Simulation summary

## Ir (space group Fm-3m), free-standing 1.09 nm thick (110) film, 8 atomic layers, with 9.5 O atoms/nm² adsorbed in an ordered layer on the top face, 300 K, current along [1-10]
PBEsol + non-self-consistent spin-orbit coupling on rescaled r²SCAN geometries results
remark: not checked against measurements
ballistic electrical conductance per unit width with a rigid -0.2 eV shift of the Fermi level: 16.2 G₀/nm
ballistic electrical conductance per unit width with a rigid -0.1 eV shift of the Fermi level: 17.4 G₀/nm
ballistic electrical conductance per unit width with a rigid +0.1 eV shift of the Fermi level: 17.4 G₀/nm
ballistic electrical conductance per unit width with a rigid +0.2 eV shift of the Fermi level: 17.1 G₀/nm

## AlIr (space group Pm-3m, no. 221), self-supporting film (orientation (110), thickness 1.91 nm), number of atomic layers: 9, T: 300 K, transport axis: [001]
RPBE on rescaled r²SCAN geometries results
remark: not checked against measurements
ballistic electrical conductance per unit width with a rigid -0.2 eV shift of the Fermi level: 13.5 G₀/nm
ballistic electrical conductance per unit width with a rigid -0.1 eV shift of the Fermi level: 12.6 G₀/nm
ballistic electrical conductance per unit width with a rigid +0.1 eV shift of the Fermi level: 11.4 G₀/nm
ballistic electrical conductance per unit width with a rigid +0.2 eV shift of the Fermi level: 11.0 G₀/nm

## Cu (copper) (space group Fm-3m, no. 225), self-supporting film (orientation (100), thickness 0.18 nm), conduction along [001] at 300 K, thickness of 1 atomic plane
RPBE on rescaled r²SCAN geometries results
remark: not checked against measurements
ballistic electrical conductance per unit width with a rigid -0.2 eV shift of the Fermi level: 3.00 G₀/nm
ballistic electrical conductance per unit width with a rigid -0.1 eV shift of the Fermi level: 3.05 G₀/nm
ballistic electrical conductance per unit width with a rigid +0.1 eV shift of the Fermi level: 3.15 G₀/nm
ballistic electrical conductance per unit width with a rigid +0.2 eV shift of the Fermi level: 3.20 G₀/nm

## Ru (space group P63/mmc), free-standing 0.7 nm thick (10-10) film, 6 atomic layers, both faces Ru-terminated and cut 0.78 Å above the next layer, with 8.7 F atoms/nm² adsorbed in an ordered layer on the top face, 300 K, current along [1-210]
r2SCAN meta-GGA results
remark: not checked against measurements; magnetic here, unlike the bulk, perhaps spuriously; functionals differ widely on its moments
width-normalized ballistic conductance: 12.5 G₀/nm
Sharvin conductance per unit cross section G_Sh/A: 1.38 ×10¹⁵ S/m²
ballistic conductance per unit area normalised by its bulk value: 0.944
conductivity relative to bulk at the same constant relaxation time: 0.681
majority-spin fraction of the ballistic conductance: 50 %
ballistic conductance relative to the clean film along the same crystal direction: 0.848

## CoSi₂ (cobalt disilicide) (space group Fm-3m, no. 225), self-supporting film (orientation (110), thickness 3.01 nm), number of atomic layers: 16, T: 300 K, transport axis: [001]
PBEsol on rescaled r²SCAN geometries results
remark: not checked against measurements
width-normalized ballistic conductance: 22.1 G₀/nm
Sharvin conductance per unit cross section G_Sh/A: 0.569 ×10¹⁵ S/m²
ballistic conductance per unit area normalised by its bulk value: 0.706
conductivity relative to bulk at the same constant relaxation time: 0.483

## NiSi2 (space group Fm-3m), free-standing 0.62 nm thick (111) film, 6 atomic layers, both faces Si-terminated and cut 0.78 Å above the next Ni layer, with 8 F atoms/nm² adsorbed in an ordered layer on the top face, 300 K, current along [10-1]
RPBE on rescaled r²SCAN geometries results
remark: not checked against measurements
ballistic electrical conductance per unit width with a rigid -0.2 eV shift of the Fermi level: 7.17 G₀/nm
ballistic electrical conductance per unit width with a rigid -0.1 eV shift of the Fermi level: 6.84 G₀/nm
ballistic electrical conductance per unit width with a rigid +0.1 eV shift of the Fermi level: 3.86 G₀/nm
ballistic electrical conductance per unit width with a rigid +0.2 eV shift of the Fermi level: 3.45 G₀/nm

## NiAl (nickel monoaluminide) (space group Pm-3m, no. 221), self-supporting film (orientation (111), thickness 1.73 nm), 21 atomic layers, Al-terminated on both sides, T = 300 K, transport along [10-1]
PBEsol on rescaled r²SCAN geometries results
remark: not checked against measurements
ballistic electrical conductance per unit width with a rigid -0.2 eV shift of the Fermi level: 16.4 G₀/nm
ballistic electrical conductance per unit width with a rigid -0.1 eV shift of the Fermi level: 16.4 G₀/nm
ballistic electrical conductance per unit width with a rigid +0.1 eV shift of the Fermi level: 16.6 G₀/nm
ballistic electrical conductance per unit width with a rigid +0.2 eV shift of the Fermi level: 14.9 G₀/nm

## WC (tungsten carbide) (space group P-6m2, no. 187), self-supporting film (orientation (11-20), thickness 0.73 nm), number of atomic layers: 5, T: 300 K, transport axis: [0001]
PBEsol + non-self-consistent spin-orbit coupling on rescaled r²SCAN geometries results
remark: not checked against measurements; functionals differ widely on its moments
width-normalized ballistic conductance: 5.59 G₀/nm
Sharvin conductance per unit cross section G_Sh/A: 0.597 ×10¹⁵ S/m²
ballistic conductance per unit area normalised by its bulk value: 2.50
conductivity relative to bulk at the same constant relaxation time: 1.70

## Pd₂Si (palladium silicide) (space group P-62m, no. 189), self-supporting film (orientation (0001), thickness 0.55 nm), 3-atomic-layer slab, Pd/Si-terminated on both sides with an as-cut spacing of 1.75 Å to the next Pd/Si layer, transport along [11-20] at 300 K
PBEsol on rescaled r²SCAN geometries results
remark: not checked against measurements
width-normalized ballistic conductance: 5.21 G₀/nm
Sharvin conductance per unit cross section G_Sh/A: 0.746 ×10¹⁵ S/m²
ballistic conductance per unit area normalised by its bulk value: 2.11
conductivity relative to bulk at the same constant relaxation time: 1.35

## RuAl (space group Pm-3m), free-standing 1.05 nm thick (110) film, 5 atomic layers, with 7.9 N atoms/nm² adsorbed in an ordered layer on the top face, 300 K, current along [001]
r2SCAN meta-GGA results
remark: not checked against measurements; magnetic here, unlike the bulk, perhaps spuriously; functionals differ widely on its moments
width-normalized ballistic conductance: 12.0 G₀/nm
Sharvin conductance per unit cross section G_Sh/A: 0.883 ×10¹⁵ S/m²
ballistic conductance per unit area normalised by its bulk value: 0.697
conductivity relative to bulk at the same constant relaxation time: 0.453
majority-spin fraction of the ballistic conductance: 50 %
ballistic conductance relative to the clean film along the same crystal direction: 0.785

## CoSi (cobalt monosilicide) (space group P2₁3, no. 198), self-supporting film (orientation (100), thickness 1.75 nm), 32 atomic layers, both surfaces Co/Si-terminated and cut 0.87 Å above the next Co/Si plane, T = 300 K, transport along the lower-conductivity in-plane <100> direction
PBEsol + non-self-consistent spin-orbit coupling on rescaled r²SCAN geometries results
remark: not checked against measurements; functionals differ widely on its moments
width-normalized ballistic conductance: 4.39 G₀/nm
Sharvin conductance per unit cross section G_Sh/A: 0.194 ×10¹⁵ S/m²
ballistic conductance per unit area normalised by its bulk value: 2.61
conductivity relative to bulk at the same constant relaxation time: 2.16

## RhAl (rhodium aluminide) (space group Pm-3m, no. 221), self-supporting film (orientation (100), thickness 0.74 nm), 5 atomic layers, Al-terminated on both sides, T = 300 K, transport along [011]
RPBE on rescaled r²SCAN geometries results
remark: not checked against measurements; functionals differ widely on its moments
width-normalized ballistic conductance: 6.48 G₀/nm
Sharvin conductance per unit cross section G_Sh/A: 0.665 ×10¹⁵ S/m²
ballistic conductance per unit area normalised by its bulk value: 1.59
conductivity relative to bulk at the same constant relaxation time: 0.891
max(G_up, G_down)/G_total in the ballistic limit: 50 %

## MoSi2 (space group I4/mmm), free-standing 1.13 nm thick (110) film, 5 atomic layers, 300 K, current along [1-1-1]
PBEsol + non-self-consistent spin-orbit coupling on rescaled r²SCAN geometries results
remark: not checked against measurements
width-normalized ballistic conductance: 4.82 G₀/nm
Sharvin conductance per unit cross section G_Sh/A: 0.331 ×10¹⁵ S/m²
ballistic conductance per unit area normalised by its bulk value: 2.13
conductivity relative to bulk at the same constant relaxation time: 1.39

## ZrN (zirconium nitride) (space group Fm-3m, no. 225), self-supporting film (orientation (100), thickness 1.15 nm), number of atomic layers: 5, T: 300 K, transport axis: [011]
PBEsol on rescaled r²SCAN geometries results
remark: not checked against measurements
ballistic electrical conductance per unit width with a rigid -0.2 eV shift of the Fermi level: 14.7 G₀/nm
ballistic electrical conductance per unit width with a rigid -0.1 eV shift of the Fermi level: 15.2 G₀/nm
ballistic electrical conductance per unit width with a rigid +0.1 eV shift of the Fermi level: 15.6 G₀/nm
ballistic electrical conductance per unit width with a rigid +0.2 eV shift of the Fermi level: 15.6 G₀/nm

## Os (osmium) (space group P6₃/mmc, no. 194), self-supporting film (orientation (0001), thickness 2.38 nm), number of atomic layers: 11, T: 300 K, transport axis: [1-100]
r2SCAN meta-GGA results
remark: not checked against measurements
ballistic electrical conductance per unit width with a rigid -0.2 eV shift of the Fermi level: 38.3 G₀/nm
ballistic electrical conductance per unit width with a rigid -0.1 eV shift of the Fermi level: 37.6 G₀/nm
ballistic electrical conductance per unit width with a rigid +0.1 eV shift of the Fermi level: 37.5 G₀/nm
ballistic electrical conductance per unit width with a rigid +0.2 eV shift of the Fermi level: 37.5 G₀/nm

## Rh (rhodium) (space group Fm-3m, no. 225), self-supporting film (orientation (111), thickness 1.1 nm), 5 atomic planes, ordered array of 8 F adatoms per nm² on the upper surface, at 300 K, current flow in the [10-1] direction
r2SCAN meta-GGA results
remark: not checked against measurements
ballistic electrical conductance per unit width with a rigid -0.2 eV shift of the Fermi level: 23.0 G₀/nm
ballistic electrical conductance per unit width with a rigid -0.1 eV shift of the Fermi level: 22.9 G₀/nm
ballistic electrical conductance per unit width with a rigid +0.1 eV shift of the Fermi level: 20.8 G₀/nm
ballistic electrical conductance per unit width with a rigid +0.2 eV shift of the Fermi level: 20.7 G₀/nm

## Pt (platinum) (space group Fm-3m, no. 225), self-supporting film (orientation (100), thickness 2.94 nm), number of atomic layers: 15, T: 300 K, transport axis: [001]
PBEsol + non-self-consistent spin-orbit coupling results
remark: not checked against measurements
ballistic electrical conductance per unit width with a rigid -0.2 eV shift of the Fermi level: 57.4 G₀/nm
ballistic electrical conductance per unit width with a rigid -0.1 eV shift of the Fermi level: 56.8 G₀/nm
ballistic electrical conductance per unit width with a rigid +0.1 eV shift of the Fermi level: 44.6 G₀/nm
ballistic electrical conductance per unit width with a rigid +0.2 eV shift of the Fermi level: 42.1 G₀/nm

## MoP (space group P-6m2), free-standing 0.56 nm thick (10-10) film, 4 atomic layers, unlike faces with the top one P-terminated, 300 K, current along [0001]
RPBE on rescaled r²SCAN geometries results
remark: not checked against measurements
ballistic electrical conductance per unit width with a rigid -0.2 eV shift of the Fermi level: 6.98 G₀/nm
ballistic electrical conductance per unit width with a rigid -0.1 eV shift of the Fermi level: 5.78 G₀/nm
ballistic electrical conductance per unit width with a rigid +0.1 eV shift of the Fermi level: 4.39 G₀/nm
ballistic electrical conductance per unit width with a rigid +0.2 eV shift of the Fermi level: 4.78 G₀/nm

## Mo (space group Im-3m), free-standing 3.94 nm thick (100) film, 25 atomic layers, 300 K, current along [011]
RPBE on rescaled r²SCAN geometries results
remark: not checked against measurements
ballistic electrical conductance per unit width with a rigid -0.2 eV shift of the Fermi level: 40.5 G₀/nm
ballistic electrical conductance per unit width with a rigid -0.1 eV shift of the Fermi level: 43.8 G₀/nm
ballistic electrical conductance per unit width with a rigid +0.1 eV shift of the Fermi level: 41.6 G₀/nm
ballistic electrical conductance per unit width with a rigid +0.2 eV shift of the Fermi level: 45.2 G₀/nm

## NbAs (space group I41md), free-standing 0.59 nm thick (001) film, 4 atomic layers, unlike faces with the top one Nb-terminated, with 8.3 F atoms/nm² adsorbed in an ordered layer on the top face, 300 K, current along the less conductive in-plane <100> axis
r2SCAN meta-GGA results
remark: not checked against measurements; magnetic here, unlike the bulk, perhaps spuriously; functionals differ widely on its moments
width-normalized ballistic conductance: 1.81 G₀/nm
Sharvin conductance per unit cross section G_Sh/A: 0.238 ×10¹⁵ S/m²
ballistic conductance per unit area normalised by its bulk value: 4.72
conductivity relative to bulk at the same constant relaxation time: 2.84
majority-spin fraction of the ballistic conductance: 32 %
ballistic conductance relative to the clean film along the same crystal direction: 0.662

## RuSi (ruthenium monosilicide) (space group Pm-3m, no. 221), self-supporting film (orientation (100), thickness 0.44 nm), 3 atomic layers, Si-terminated on both sides, T = 300 K, transport along [011]
PBEsol on rescaled r²SCAN geometries results
remark: not checked against measurements
ballistic electrical conductance per unit width with a rigid -0.2 eV shift of the Fermi level: 4.48 G₀/nm
ballistic electrical conductance per unit width with a rigid -0.1 eV shift of the Fermi level: 4.68 G₀/nm
ballistic electrical conductance per unit width with a rigid +0.1 eV shift of the Fermi level: 5.51 G₀/nm
ballistic electrical conductance per unit width with a rigid +0.2 eV shift of the Fermi level: 6.10 G₀/nm

## Au (space group Fm-3m), free-standing 4.05 nm thick (111) film, 17 atomic layers, 300 K, current along [1-21]
PBEsol on rescaled r²SCAN geometries results
remark: not checked against measurements
ballistic electrical conductance per unit width with a rigid -0.2 eV shift of the Fermi level: 42.7 G₀/nm
ballistic electrical conductance per unit width with a rigid -0.1 eV shift of the Fermi level: 43.2 G₀/nm
ballistic electrical conductance per unit width with a rigid +0.1 eV shift of the Fermi level: 44.0 G₀/nm
ballistic electrical conductance per unit width with a rigid +0.2 eV shift of the Fermi level: 44.4 G₀/nm

## Nb (niobium) (space group Im-3m, no. 229), self-supporting film (orientation (100), thickness 2.99 nm), number of atomic layers: 18, T: 300 K, transport axis: [001]
PBEsol on rescaled r²SCAN geometries results
remark: not checked against measurements
width-normalized ballistic conductance: 55.6 G₀/nm
Sharvin conductance per unit cross section G_Sh/A: 1.46 ×10¹⁵ S/m²
ballistic conductance per unit area normalised by its bulk value: 0.738
conductivity relative to bulk at the same constant relaxation time: 0.601

## CuAl₂ (copper dialuminide) (space group I4/mcm, no. 140), self-supporting film (orientation (110), thickness 0.57 nm), [1-1-1] transport at 300 K, 5-atomic-layer slab with two Al-terminated surfaces, each cleaved 1.35 Å above the underlying Al layer, top side carrying an ordered N adlayer of 4.9 × 10¹⁴ atoms/cm²
r2SCAN meta-GGA results
remark: not checked against measurements
ballistic electrical conductance per unit width with a rigid -0.2 eV shift of the Fermi level: 3.13 G₀/nm
ballistic electrical conductance per unit width with a rigid -0.1 eV shift of the Fermi level: 4.59 G₀/nm
ballistic electrical conductance per unit width with a rigid +0.1 eV shift of the Fermi level: 5.41 G₀/nm
ballistic electrical conductance per unit width with a rigid +0.2 eV shift of the Fermi level: 4.60 G₀/nm

## TiN (titanium nitride) (space group Fm-3m, no. 225), self-supporting film (orientation (111), thickness 0.61 nm), 5 atomic layers, Ti-terminated on both sides, T = 300 K, transport along [1-21]
RPBE on rescaled r²SCAN geometries results
remark: not checked against measurements
width-normalized ballistic conductance: 5.32 G₀/nm
Sharvin conductance per unit cross section G_Sh/A: 0.668 ×10¹⁵ S/m²
ballistic conductance per unit area normalised by its bulk value: 0.532
conductivity relative to bulk at the same constant relaxation time: 0.222
majority-spin fraction of the ballistic conductance: 25 %

## Ta (space group Im-3m), free-standing 0.94 nm thick (110) film, 4 atomic layers, 300 K, current along [001]
PBEsol on rescaled r²SCAN geometries results
remark: not checked against measurements
ballistic electrical conductance per unit width with a rigid -0.2 eV shift of the Fermi level: 21.9 G₀/nm
ballistic electrical conductance per unit width with a rigid -0.1 eV shift of the Fermi level: 20.9 G₀/nm
ballistic electrical conductance per unit width with a rigid +0.1 eV shift of the Fermi level: 17.9 G₀/nm
ballistic electrical conductance per unit width with a rigid +0.2 eV shift of the Fermi level: 17.1 G₀/nm

## NiSi (space group Pnma), free-standing 0.84 nm thick (001) film, 12 atomic layers, both faces Si-terminated and cut 0.59 Å above the next Ni layer, with 5.9 O atoms/nm² adsorbed in an ordered layer on the top face, 300 K, current along [100]
r2SCAN meta-GGA results
remark: not checked against measurements
ballistic electrical conductance per unit width with a rigid -0.2 eV shift of the Fermi level: 4.13 G₀/nm
ballistic electrical conductance per unit width with a rigid -0.1 eV shift of the Fermi level: 4.47 G₀/nm
ballistic electrical conductance per unit width with a rigid +0.1 eV shift of the Fermi level: 5.02 G₀/nm
ballistic electrical conductance per unit width with a rigid +0.2 eV shift of the Fermi level: 5.26 G₀/nm

## WSi₂ (tungsten disilicide) (space group I4/mmm, no. 139), self-supporting film (orientation (001), thickness 0.39 nm), 3 atomic planes, Si termination top and bottom, bulk-truncated d_12(Si–W) = 1.29 Å, 300 K, I ∥ [010]
r2SCAN meta-GGA results
remark: not checked against measurements; a lower magnetic state may have been missed
width-normalized ballistic conductance: 7.49 G₀/nm
Sharvin conductance per unit cross section G_Sh/A: 1.49 ×10¹⁵ S/m²
ballistic conductance per unit area normalised by its bulk value: 11.6
conductivity relative to bulk at the same constant relaxation time: 8.99

## TaAs (space group I41md), free-standing 1.17 nm thick (001) film, 8 atomic layers, unlike faces with the top one Ta-terminated, 300 K, current along the less conductive in-plane <100> axis
PBEsol on rescaled r²SCAN geometries results
remark: not checked against measurements; a lower magnetic state may have been missed
ballistic electrical conductance per unit width with a rigid -0.2 eV shift of the Fermi level: 6.85 G₀/nm
ballistic electrical conductance per unit width with a rigid -0.1 eV shift of the Fermi level: 6.19 G₀/nm
ballistic electrical conductance per unit width with a rigid +0.1 eV shift of the Fermi level: 4.97 G₀/nm
ballistic electrical conductance per unit width with a rigid +0.2 eV shift of the Fermi level: 4.41 G₀/nm

## TiSi₂ (titanium disilicide) (space group Fddd, no. 70), self-supporting film (orientation (001), thickness 2.98 nm), slab of 14 atomic planes at 300 K, current flow parallel to [1-10], indexed with a shortest and c longest
RPBE on rescaled r²SCAN geometries results
remark: not checked against measurements
width-normalized ballistic conductance: 18.2 G₀/nm
Sharvin conductance per unit cross section G_Sh/A: 0.469 ×10¹⁵ S/m²
ballistic conductance per unit area normalised by its bulk value: 0.765
conductivity relative to bulk at the same constant relaxation time: 0.561

## Al₃Sc (scandium trialuminide) (space group Pm-3m, no. 221), self-supporting film (orientation (100), thickness 1.02 nm), 5 atomic planes, Al termination on each side, ordered Cl adsorption on the top surface at 6 atoms nm⁻², [010] transport at 300 K
RPBE on rescaled r²SCAN geometries results
remark: not checked against measurements
ballistic electrical conductance per unit width with a rigid -0.2 eV shift of the Fermi level: 6.07 G₀/nm
ballistic electrical conductance per unit width with a rigid -0.1 eV shift of the Fermi level: 5.59 G₀/nm
ballistic electrical conductance per unit width with a rigid +0.1 eV shift of the Fermi level: 6.61 G₀/nm
ballistic electrical conductance per unit width with a rigid +0.2 eV shift of the Fermi level: 7.04 G₀/nm

## CoAl (space group Pm-3m), free-standing 0.71 nm thick (100) film, 5 atomic layers, both faces Al-terminated, 300 K, current along [010]
RPBE on rescaled PBEsol geometries results
remark: not checked against measurements
ballistic electrical conductance per unit width with a rigid -0.2 eV shift of the Fermi level: 6.99 G₀/nm
ballistic electrical conductance per unit width with a rigid -0.1 eV shift of the Fermi level: 6.70 G₀/nm
ballistic electrical conductance per unit width with a rigid +0.1 eV shift of the Fermi level: 8.23 G₀/nm
ballistic electrical conductance per unit width with a rigid +0.2 eV shift of the Fermi level: 8.57 G₀/nm